Calculated properties

α-cristobalite SiO2(101) with 4.9 single silanols per nm², band of the O-H stretch of OH bonded to Hf and Si (one mode per cell) at the reacting site after the step Hf-O-H* + SiH(NMe2)3 → Hf-O-SiH(NMe2)2* + HNMe2 (earlier: HfCl4 binds at O-H and loses Cl as HCl, then H2O replaces the grafted group's Cl with OH, releasing HCl (three times)), 1.6 nm² cell
functional: DFT-PBEsol
remark: the product may have lower forms
mean bond distance of the stretching bonds: 0.981 angstrom